{"compound": "Cs₂SbTl", "space_group": "P2₁/m, No. 11", "method": "HSE06 hybrid DFT", "cell volume per atom [Å^3/atom]": 50.5}
{"compound": "Cs₂F₄OTe", "space_group": "Cmcm, No. 63", "system": "neutral O self-interstitial, 32-atom host supercell", "method": "M05", "calculated largest gap near E_F [eV]": 6.314, "calculated ε(lowest unoccupied) − ε(highest occupied) [eV]": 6.314}
{"compound": "HfNbSn", "space_group": "I4/mmm, No. 139", "system": "(001) surface plane, 22.7 Å slab", "method": "BEEF-vdW", "remark": "doubtful: it includes the strain energy of another functional's geometry", "surface energy γ [J m-2]": 1.20}
{"compound": "HgMgS₃Zn", "space_group": "Imm2, No. 44", "system": "(010) surface plane, 6.0 Å slab", "method": "GGA-PBEsol", "surface energy γ [J m-2]": 0.48}
{"compound": "NiO₄Te", "space_group": "P1̄, No. 2", "system": "neutral Te antisite on the Ni site, vs. pure elements, 36 atoms/cell", "method": "GGA-PBEsol", "remark": "doubtful: it relaxed to a cell whose proportions differ from the given one's by over 8%", "formation enthalpy [eV]": 1.81}
{"compound": "Ta4SnC2As", "space_group": "P-6m2", "system": "(11-20) surface, 8.1 Å film", "method": "HISS", "calculated band gap [eV]": 0.00}
{"compound": "AlGa₃In₆P₁₀", "space_group": "C2, No. 5", "method": "HSE06 hybrid DFT", "calculated band gap [eV]": 1.85}
{"compound": "Ca₃Mg₄", "space_group": "I4/mmm, No. 139", "system": "(110) surface plane, 7.9 Å slab", "method": "r2SCAN meta-GGA", "remark": "doubtful", "electronic density of states near the Fermi level (within about 0.2 eV) [states/eV per atom]": 0.766}
{"compound": "CrB-type LaGa", "space_group": "Cmcm", "method": "GGA-PBEsol", "heat of formation [eV per atom]": -0.59}
{"compound": "AsHf₆MnP", "space_group": "P6̄, No. 174", "method": "r2SCAN meta-GGA", "remark": "doubtful: it includes the strain energy of another functional's geometry", "energy of mixing ΔE_mix (reference states: Hf₆MnAs₂ and Hf₆MnP₂, both in space group P6̄2m) [meV per atom]": -1.248}
{"compound": "AsIn₄PSb₂", "space_group": "P3m1, No. 156", "system": "(112̄0) surface plane, 11.0 Å slab", "method": "HSE06 hybrid DFT", "electron affinity [eV]": 3.85}
{"compound": "Cu₄Si₃Sr₂Zn", "space_group": "C222, No. 21", "system": "substitutional Ga impurity at the Si site (4-fold site), sublattice concentration 1/9", "method": "r2SCAN meta-GGA", "ΔE_sub [eV]": -0.04}
{"compound": "YRhAl4Ge2", "space_group": "R-3m", "method": "r2SCAN meta-GGA", "cell length a [Å]": 4.096, "cell parameter along the c axis [Å]": 31.60, "mass density [g/cc]": 4.830, "mean nearest-neighbour distance [Å]": 2.576, "shortest interatomic contact [Å]": 2.504}
{"compound": "AgIn₂Sr", "space_group": "R3̄m, No. 166", "method": "PET-MAD-S 1.6 (machine-learned potential)", "lowest zone-center optical phonon frequency (negative if imaginary) [cm-1]": 48.45}
{"compound": "Hf6RuGa2", "space_group": "P-62m", "system": "Ge substituting for Ga, 1 in 6", "method": "r2SCAN meta-GGA", "electronic density of states near the Fermi level (within about 0.4 eV) [states/eV per atom]": 0.857}
{"compound": "Ag₃AsO₄", "space_group": "P4̄3n, No. 218", "system": "substitutional Cu impurity at the As site, sublattice concentration 1/4", "method": "BEEF-vdW", "remark": "doubtful: it includes the strain energy of another functional's geometry", "ΔE_sub [eV]": 5.57}
{"compound": "CrKLiO₄", "space_group": "I4̄, No. 82", "system": "(100) surface plane, 5.5 Å slab", "method": "GGA-PBEsol", "electron affinity [eV]": 2.73}
{"compound": "Mo₂Ta₃W", "space_group": "P4/mmm, No. 123", "system": "(110) surface plane, 4.5 Å slab", "method": "GGA-PBEsol", "calculated band gap [eV]": 0.00}
{"compound": "Hf₃Se₈Ti", "space_group": "R3̄m, No. 166", "method": "rev-vdW-DF2", "heat of formation [eV per atom]": -1.28}
{"compound": "SrY₃Zn₄", "space_group": "P4/mmm, No. 123", "system": "neutral vacant Y site (site 3 of 3), vs. pure elements, 32 atoms/cell", "method": "GGA-PBEsol", "formation enthalpy [eV]": 2.10}
{"compound": "Au3Ag8", "system": "(100) film, about 9 Å thick ({510} on the underlying cubic axes), with Pd for the outermost Ag", "method": "OFR2", "electron work function [eV]": 4.51}
{"compound": "Mg6Zn2Se5STe2", "space_group": "Fmm2", "method": "LMBJ", "remark": "doubtful", "m_h* (harmonic average over directions) [mₑ]": 0.826}
{"compound": "hexagonal perovskite Ba₅Nb₄O₁₅", "system": "substitutional Li impurity at the Nb site (3-fold site), sublattice concentration 1/4", "method": "r2SCAN meta-GGA", "cell length a [Å]": 5.799, "cell parameter along the c axis [Å]": 12.10, "relative change in volume per atom [%]": 1.947}
{"compound": "Na₂O₆TeTi", "space_group": "R3, No. 146", "system": "neutral vacant Ti site, 40-atom host supercell", "method": "GGA-PBEsol", "calculated largest gap near E_F [eV]": 1.905, "calculated ε(lowest unoccupied) − ε(highest occupied) [eV]": 0.000}
{"compound": "Ta₃W₄", "space_group": "I4/mmm, No. 139", "system": "neutral vacant Ta site (8-fold site), 35-atom host supercell, Ta-rich regime", "method": "GGA-PBEsol", "formation enthalpy [eV]": 5.11}
{"compound": "La3Y6In9Bi2Te16", "space_group": "P1", "system": "far pair", "method": "DFT-LDA", "remark": "doubtful: it includes the strain energy of another functional's geometry", "E_int of the pair (< 0 for attraction) [eV]": 0.228}
{"compound": "Ca₃Fe₂O₉Ru", "space_group": "P3̄m1, No. 164", "method": "OFR2", "remark": "doubtful: it includes the strain energy of another functional's geometry", "heat of formation [eV per atom]": -2.01}
{"compound": "La2Pt4GeSi3", "space_group": "P-4m2", "system": "neutral Pt-on-Si antisite (5-fold site), 30-atom cell, from the pure elements", "method": "PET-OMat-S (machine-learned potential)", "formation enthalpy [eV]": 1.03}
{"compound": "Sc2Rh4Pt2B", "space_group": "I4/mmm", "system": "neutral Rh-on-Pt antisite, 36-atom cell", "method": "r2SCAN meta-GGA", "electronic density of states near the Fermi level (within about 0.4 eV) [states/eV per atom]": 0.635}
{"compound": "Cl₃Pb", "space_group": "Fm3̄m, No. 225", "method": "PET-MAD-S 1.6 (machine-learned potential)", "cell volume per atom [Å^3/atom]": 38.8}
{"compound": "CuAl2PSe2", "space_group": "F222", "method": "rSCAN", "calculated band gap [eV]": 1.32}
{"compound": "3R-WS2", "space_group": "R3m", "system": "sheet, 4 layers", "method": "PET-MAD-S 1.6+D3(BJ) (machine-learned potential)", "energy of cleavage [J m-2]": 0.56}